Na4PaNp3N8 in R-3m / r²SCAN / plasma frequency 1.38 eV / rms Fermi velocity 2.71 ×10⁵ m/s / resistivity times mean free path 75.1 ×10⁻¹⁶ Ω m² / lowest plasma frequency 0.12 eV / highest plasma frequency 1.69 eV / resistivity times mean free path along best axis 50.3 ×10⁻¹⁶ Ω m²
Ba2AlSb2 in Ibam / r²SCAN+rVV10 / plasma frequency 2.28 eV / rms Fermi velocity 3.57 ×10⁵ m/s / resistivity times mean free path 36.5 ×10⁻¹⁶ Ω m² / lowest plasma frequency 2.03 eV / highest plasma frequency 2.61 eV / resistivity times mean free path along best axis 34.2 ×10⁻¹⁶ Ω m²
Sr3Pd4Ge4 in I-43m / r²SCAN / plasma frequency 3.46 eV / rms Fermi velocity 4.25 ×10⁵ m/s / resistivity times mean free path 18.7 ×10⁻¹⁶ Ω m²
Zr2RhAu6 in C2/m / r²SCAN / plasma frequency 3.51 eV / rms Fermi velocity 4.67 ×10⁵ m/s / resistivity times mean free path 20.7 ×10⁻¹⁶ Ω m² / lowest plasma frequency 3.00 eV / highest plasma frequency 4.03 eV / resistivity times mean free path along best axis 17.2 ×10⁻¹⁶ Ω m²
HfNiRhPd in Pmmm / r²SCAN / plasma frequency 4.14 eV / rms Fermi velocity 4.02 ×10⁵ m/s / resistivity times mean free path 13.7 ×10⁻¹⁶ Ω m² / lowest plasma frequency 3.85 eV / highest plasma frequency 4.35 eV / resistivity times mean free path along best axis 12.1 ×10⁻¹⁶ Ω m²
LaAg2Zn5 in Immm / r²SCAN / plasma frequency 5.47 eV / rms Fermi velocity 6.89 ×10⁵ m/s / resistivity times mean free path 11.9 ×10⁻¹⁶ Ω m² / lowest plasma frequency 4.27 eV / highest plasma frequency 6.24 eV / resistivity times mean free path along best axis 8.84 ×10⁻¹⁶ Ω m²
CaAuSi in P63/mmc / r²SCAN / plasma frequency 5.18 eV / rms Fermi velocity 7.33 ×10⁵ m/s / resistivity times mean free path 15.4 ×10⁻¹⁶ Ω m² / lowest plasma frequency 3.38 eV / highest plasma frequency 5.88 eV / resistivity times mean free path along best axis 12.9 ×10⁻¹⁶ Ω m²
LaMg7 in P-6m2 / r²SCAN / plasma frequency 3.62 eV / rms Fermi velocity 4.36 ×10⁵ m/s / resistivity times mean free path 18.8 ×10⁻¹⁶ Ω m² / lowest plasma frequency 3.29 eV / highest plasma frequency 3.78 eV / resistivity times mean free path along best axis 17.6 ×10⁻¹⁶ Ω m²
Sr2Zn4Sn3Bi in P-4m2 / r²SCAN / plasma frequency 4.62 eV / rms Fermi velocity 9.82 ×10⁵ m/s / resistivity times mean free path 24.9 ×10⁻¹⁶ Ω m² / lowest plasma frequency 1.30 eV / highest plasma frequency 5.58 eV / resistivity times mean free path along best axis 17.4 ×10⁻¹⁶ Ω m²
Ho6CoTe2 in P-62m / r²SCAN+rVV10 / plasma frequency 2.13 eV / rms Fermi velocity 2.25 ×10⁵ m/s / resistivity times mean free path 28.1 ×10⁻¹⁶ Ω m² / lowest plasma frequency 1.52 eV / highest plasma frequency 3.00 eV / resistivity times mean free path along best axis 16.6 ×10⁻¹⁶ Ω m²
CuPdZr2F11 in C2/m / r²SCAN / plasma frequency 0.58 eV / rms Fermi velocity 0.65 ×10⁵ m/s / resistivity times mean free path 100 ×10⁻¹⁶ Ω m² / lowest plasma frequency 0.09 eV / highest plasma frequency 0.81 eV / resistivity times mean free path along best axis 53.8 ×10⁻¹⁶ Ω m²
Zr4CuInN2 in P-6m2 / r²SCAN / plasma frequency 3.15 eV / rms Fermi velocity 3.37 ×10⁵ m/s / resistivity times mean free path 18.6 ×10⁻¹⁶ Ω m² / lowest plasma frequency 2.04 eV / highest plasma frequency 3.58 eV / resistivity times mean free path along best axis 14.5 ×10⁻¹⁶ Ω m²
Ba2Pd6AuGe in C2/m / r²SCAN / plasma frequency 3.20 eV / rms Fermi velocity 5.28 ×10⁵ m/s / resistivity times mean free path 26.1 ×10⁻¹⁶ Ω m² / lowest plasma frequency 2.70 eV / highest plasma frequency 3.70 eV / resistivity times mean free path along best axis 19.4 ×10⁻¹⁶ Ω m²
Mn2Pd4Cu3 in C2/m / r²SCAN / plasma frequency 3.75 eV / rms Fermi velocity 5.32 ×10⁵ m/s / resistivity times mean free path 19.8 ×10⁻¹⁶ Ω m² / lowest plasma frequency 3.29 eV / highest plasma frequency 4.38 eV / resistivity times mean free path along best axis 15.1 ×10⁻¹⁶ Ω m²
V2FeGe in P21/m / r²SCAN / plasma frequency 2.77 eV / rms Fermi velocity 2.76 ×10⁵ m/s / resistivity times mean free path 19.3 ×10⁻¹⁶ Ω m² / lowest plasma frequency 2.47 eV / highest plasma frequency 3.06 eV / resistivity times mean free path along best axis 16.3 ×10⁻¹⁶ Ω m²
Au6Sn2Ge in C2/m / r²SCAN / plasma frequency 5.27 eV / rms Fermi velocity 7.98 ×10⁵ m/s / resistivity times mean free path 15.4 ×10⁻¹⁶ Ω m² / lowest plasma frequency 4.96 eV / highest plasma frequency 5.74 eV / resistivity times mean free path along best axis 13.8 ×10⁻¹⁶ Ω m²